Simulation summary

[HSE06 hybrid DFT] monoclinic ZrO2, Sb_Zr center, spin magnetic moments of 0 and 1 μB in charge states +1 and 0, respectively (remark: one charge is never the lowest (negative U); the host also self-traps holes; such energies were too low in their lab check): vertical emission energy if radiative (hole capture at charge 0) = 2.08 eV, vertical photoionization energy (hole release from charge +1) = 4.96 eV
[transition-state theory on RPBE with r2SCAN+rVV10's prefactor] lone W ad-atom on Ag(100) (remark: the same calculation in r2SCAN+rVV10 missed its lab check on barriers; the prefactor is assumed, and may be tenfold off): rate per path of exchange with a surface atom (25 °C) = 2.8e+07 s⁻¹, rate per path of exchange with a surface atom (100 °C) = 2.7e+08 s⁻¹, rate per path of exchange with a surface atom (250 °C) = 3.6e+09 s⁻¹, rate per path of exchange with a surface atom (400 °C) = 1.5e+10 s⁻¹
[harmonic transition-state theory on RPBE//rev-vdW-DF2] reaction Ru(MeCp)2* → Ru(MeCp)* + (MeCp)* on Ru(0001) precovered with 7.5 O per nm², cell cross-section 1.59 nm^2 (remark: DFT didn't follow the whole path; may be too fast, as any rise to the separated fragments isn't counted): log10 of the reaction probability per collision from the gas (300 °C, if the layer doesn't block it) = -27.0
[rev-vdW-DF2] two α-In2Se3-type Al2Se3 layers, the upper one fourfold side down and the lower one fourfold side up, sliding from AcBbA BcCaB to AcBbA CaAbC stacking, stacking notation starts at the bottom, capitals mark anions (remark: not checked against measurements; sensitive to the choice of valence shells; a change to the β form may be easier than sliding): sliding barrier = 14.13 meV per unit cell, sliding barrier per area = 1.151 meV/Å²
[r2SCAN+rVV10] amorphous As2Se3, reaction As-Se + H2 → As-H + H-Se of one molecule with one As-Se bond, lowest found in a search over such bonds (remark: barely checked against measurements; a learned potential made the glass; probably about 0.2 eV too low, to judge by coupled cluster on molecules): transition-state energy (relative to the free gas and the empty glass) = 1.10 eV
[TASK] carbon substituting for oxygen together with added hydrogen near the amorphous HfO2/amorphous InGaZnO4 interface, 1.0 Å into the a-InGaZnO4 from interface 2 (remark: one site in one model; one charge is only metastable; the glass itself may hold the carrier; includes a wider rearrangement of the stack; the same calculation in HSE06 missed its lab check): transition level above valence band of amorphous InGaZnO4 (+3/+2) = 2.69 eV
[r2SCAN+rVV10 + harmonic transition-state theory on rescaled r2SCAN geometries and vibrations] TiSi2 [Cmcm], migration of the carbon interstitial, fastest direction: [001] (remark: not checked against measurements; most of the impurity would be trapped at vacancies, so a measured diffusivity would be lower): log10 of the diffusivity in m²/s (100 °C) = -28.7, log10 of the diffusivity in m²/s (400 °C) = -18.4, log10 of the diffusivity in m²/s (800 °C) = -13.7, activation energy of diffusion (Arrhenius slope at 400 °C) = 1.69 eV, log10 of the diffusion prefactor D0 in m²/s (400 °C) = -5.7
[ωB97M-V/C-PCM//B3LYP-D4] NH3-assisted hydrolysis of the Si–Si bond in the silicon cluster model SiH2(OH)-SiH3 in aqueous solution, associative attack at 1 molar etchant, with 3 more water molecules included explicitly (remark: this method missed its lab check): Gibbs energy of the product complex relative to the separated reactants (25 °C) = -80.7 kJ/mol
[r2SCAN meta-GGA] a-InGaZnO4, O atom (bonded to 3 In; 2.41 Å from the defect) at interstitial H (charge +1; as a hydroxyl; nearest metals In at 2.5 Å, Zn at 2.5 Å, Zn at 2.5 Å, Ga at 2.8 Å and Zn at 3.1 Å) (remark: not checked against measurements; a learned potential made the glass; without the cell's charged background, about 0.2 eV higher per unit of positive charge; with the core hole its sign may differ): initial-state O 1s binding-energy shift (relative to its element's mean in the defect-free film) = -0.48 eV, initial-state O 1s binding-energy shift (relative to the same atom without the defect) = 0.23 eV
[r2SCAN meta-GGA] an N dangling bond (backed by two Si) with Se in place of the N near the interface of Si3N4 on the polar faces of GaN, 2.5 Å into the amorphous Si3N4 from interface 2, the N face, (000-1), of GaN against Si3N4 (remark: one site in one model; the same calculation in HSE06 missed its lab check): transition level above valence band of GaN (+1/0) = 1.12 eV
[optB88-vdW//rev-vdW-DF2] CH2CH(O)CCH + O → CHCCH(CH)O + OH reaction with all species adsorbed on Rh(100) (remark: the same calculation in rev-vdW-DF2 missed its lab check): activation barrier from the separately adsorbed reactants = 1.14 eV
[r2SCAN meta-GGA] non-crystalline In-Ga oxide of metal composition In:Ga = 2:1, O atom (bonded to 3 In and 1 Ga; 2.85 Å from the defect) at an O vacancy holding two H (charge +2; as one H on metal and a hydroxyl; the missing O was bonded to 1 In and 2 Ga; nearest metals Ga at 1.8 Å, Ga at 2.0 Å, In at 2.6 Å, In at 3.3 Å and In at 3.3 Å) (remark: not checked against measurements; a learned potential made the glass; includes a lasting rearrangement of the glass; without the cell's charged background, about 0.2 eV higher per unit of positive charge; with the core hole its sign may differ): initial-state O 1s binding-energy shift (relative to its element's mean in the defect-free film) = 0.45 eV, initial-state O 1s binding-energy shift (relative to the same atom without the defect) = 0.20 eV
[ωB97M-V//ωB97X-D3(BJ) (ωB97X-V for some structures)] the gas-phase ligand exchange WF6 + In(CH3)3 → W(CH3)F5 + In(CH3)2F (remark: not checked against measurements; the saddle lies below the separated products): activation enthalpy at 298 K (from separated reactants, singlet path) = 52.0 kJ/mol
[HSE06 on r2SCAN geometries] amorphous In-Ga oxide (In:Ga = 1:2), O atom (bonded to 1 In and 2 Ga at 1.86 to 2.06 Å), defect-free, quenched sample 4 (remark: such values missed their lab check; a learned potential made the glass): quadrupole coupling C_Q of ¹⁷O = 4.72 MHz
[HISS] SiO2 on (001) silicon (model 3), Si dangling bond (backed by three Si, a centre of the Pb family) near the interface, 0.9 Å into the Si from interface 1, total charge 0, reaction: Si-H + NH3 → Si-NH2 + H2 (remark: one path at one site in one model; not checked against measurements): energy of the initial state relative to the neutral passivated site alone and NH3 in the gas = 0.13 eV, energy of the transition state relative to the neutral passivated site alone and NH3 in the gas = 1.58 eV, energy of the final state relative to the neutral passivated site alone and NH3 in the gas = 0.35 eV
[rev-vdW-DF2] Mo(CH3NCH2)(ads) → Mo(ads) + CH3NCH2(ads) on Mo3Si(110), Si termination, Si precoverage 17.7 nm⁻², cell cross-section 1.35 nm^2 (remark: this method puts whole depositions too far uphill; the surface itself rearranges; an adsorbed state may be short-lived; the search may have missed a lower arrangement of the layer): reaction energy (each species adsorbed separately) = 0.07 eV
[r2SCAN+rVV10] clean (110) surface of InP, reaction Mg(C5H5)2(g) → MgC5H5* + C5H5* (dissociative adsorption; MgC5H5 goes to the In atom and C5H5 to the P atom) at two top atoms that face each other across a trough (bare In and bare P), periodic surface cell, 1.47 nm²: Mg-In distance in the product between the atoms that were meant to bond = 3.34 Å, length of the new C-P bond in the product = 1.99 Å
[CCSD(T)//ωB97X-D3(BJ)] gas-phase dissociative electron attachment e⁻ + PdCp(NH2) → Pd(NH2)⁻ + Cp (remark: not checked against measurements; some of this molecule's thresholds have a large triples correction): thermochemical threshold energy at 0 K = 1.24 eV
[PBEsol at r2SCAN's lattice] cubic diamond (C), N_C-Al_C complex, charge -1, Cs symmetry, atom: the defect's N, with 2 C and 1 Al as neighbours: single-atom (Einstein) wavenumber (stiffest axis, with all other atoms held) = 1022 cm-1
[HSE06 hybrid DFT] interstitial O near the interface of amorphous Al2O3 on β-Ga2O3(-201), 0.7 Å into the β-Ga2O3 from interface 1, bonded to 3 Ga at charge +1, bonded to 3 Ga at charge -2, Fermi level at the VBM of β-Ga2O3, against O2 molecules (remark: one site in one model; the defect moves or rebonds away from this site; not checked against measurements): formation energy (charge +1) = 0.57 eV, formation energy (charge 0) = 1.91 eV
[HSE06 on r2SCAN geometries] amorphous multicomponent oxide with In, Ga and Zn cations in a mole ratio of 1:2:1, O atom (bonded to 2 In, 1 Ga and 1 Zn; 4.00 Å from the defect) at an O vacancy (charge 0; the missing O was bonded to 2 Ga and 1 Zn; nearest metals Zn at 1.6 Å, Ga at 1.7 Å, Ga at 2.3 Å, Ga at 2.8 Å and Zn at 3.7 Å) (remark: such values missed their lab check; a learned potential made the glass): quadrupole coupling C_Q of ¹⁷O = 2.36 MHz
[ωB97M-V/SMD//B3LYP-D4] third transition state in the aqueous cleavage of the Si-O bond of SiF-O at a corner of the cube Si8O12, whose other corners bear H (a cluster model of SiO2) by HF, 3 further explicit waters, etchant at 1 mol/L, associative path; at this point: Si-O breaks: Si-O Wiberg bond order (bond to the leaving group) = 0.28, intrinsic atomic orbital charge on the central Si = 2.00 e, intrinsic atomic orbital charge on the leaving O = -0.87 e
[rev-vdW-DF2] N2O on Mo(110) with 1.7 preadsorbed C6H6 per nm², cell cross-section 1.75 nm^2 (remark: this method missed its lab check on clean surfaces; an adsorbed state may be short-lived; it may split as it lands): adsorption energy (negative if bound) = -3.01 eV
[r2SCAN+rVV10] HCl-adsorbed bixbyite Y2O3(111) (9.3 HCl/nm², initially bare), 1.94 nm^2 surface supercell (remark: a rebuilt layer, which a real surface needn't reach): mean Bader charge before the modification (surface Y bonded to 3 Cl of the added atoms) = 2.19 e, mean Bader charge after the modification (surface Y bonded to 3 Cl of the added atoms) = 2.20 e, mean length of the intact back bonds to O before the modification (surface Y bonded to 3 Cl of the added atoms) = 2.255 Å, mean length of the intact back bonds to O after the modification (surface Y bonded to 3 Cl of the added atoms) = 2.274 Å
[HSE06 hybrid DFT] SiO2 on the polar faces of GaN, N atom (bonded to 1 Ge at 1.87 Å and 3 Ga at 1.97 to 2.02 Å; bonded to the added Ge; 1.4 Å into the GaN from the interface at the Ga face (0001) of GaN) at a Ga dangling bond (backed by three N) with Ge in place of the Ga (charge +1; spin moment 1 μB; 0.7 Å into the GaN from the interface at the Ga face (0001) of GaN) in a stack (remark: one small model of the interface): intrinsic-atomic-orbital (IAO) charge of N (ground state) = -0.84 e
[DD-RSH-CAM] CuAu-I GaAlAs2, Se_As center, alloy with an ordered atomic arrangement (remark: this method missed its lab check): lowest stable charge = 0.00 e
[r2SCAN meta-GGA] Hf0.5Zr0.5O2 in the polar orthorhombic Pca2_1 phase, epitaxially strained to the (011) plane of the polar phase at -2% biaxial strain, in its own lowest-energy orientation, single Hf16Zr16O64 SQS (remark: not checked against measurements): shortest edge of the pseudocubic cell = 5.056 Å, middle edge of the pseudocubic cell = 5.068 Å, longest edge of the pseudocubic cell = 5.161 Å
[r2SCAN+rVV10] S adsorbed on clean Al(100), coverage 6.3 nm⁻², 1.27 nm^2 surface supercell (remark: a rebuilt layer, which a real surface needn't reach; from a provisional projection): mean ICOHP of the intact back bonds to Al before the modification (surface Al bonded to 1 S of the added atoms) = -2.06 eV, mean ICOHP of the intact back bonds to Al after the modification (surface Al bonded to 1 S of the added atoms) = -1.52 eV
[HSE06 hybrid DFT] regular Hf atom (as a self-trapping site) near the interface of HfO2/SiO2 on Si(001), 2.8 Å inside the amorphous HfO2 layer from interface 3 (second SiO2/HfO2 boundary), 5 O neighbours bonded (remark: one site in one model; shallow levels aren't counted): stable charge across the gap of Si = 0.00 e
[ωB97M-V//r2SCAN+rVV10] hydroxylated hexagonal La2O3(0001) at a coverage of 10.0 OH per nm², reaction O-H* + O-Zr(NMe2)3* → (O)2Zr(NMe2)2* + HNMe2 (later ligand exchange; following O-H* + Zr(NMe2)4 → O-Zr(NMe2)3* + HNMe2; the grafted Zr is bonded to one O and two OH of the surface), periodic surface cell, 1.20 nm² (remark: r2SCAN+rVV10 missed its lab check on barriers): activation barrier = 0.36 eV, reverse barrier (from the adsorbed products) = 0.84 eV, overall barrier (largest rise from any state to a later one, desorption included) = 0.78 eV
[DFT-LDA] (Mg, Zr)-codoped w-Al0.75Sc0.25N with Mg on 2.08% and Zr on 2.08% of cation sites, 0 GPa, one Al34Sc12ZrMgN48 quasirandom supercell, spatially uniform +P to −P switching through P6_3/mmc (remark: the same calculation in r2SCAN+rVV10 missed its lab check; real films switch at far lower fields): intrinsic coercive field from the path's steepest slope (forward) = 11.8 MV/cm, intrinsic coercive field from the path's steepest slope (backward) = 10.9 MV/cm
[HSE06 on r2SCAN+rVV10 geometries] antipolar o-ZrO2 (Pbca) with 12.5% La cation substitution compensated by 3.12% vacancies on the O sublattice, epitaxially strained to the (111) plane of the polar phase at +2% biaxial strain, in its own lowest-energy orientation, single Zr28La4O62 SQS (remark: not checked against measurements): calculated band gap (counting any defect levels) = 5.08 eV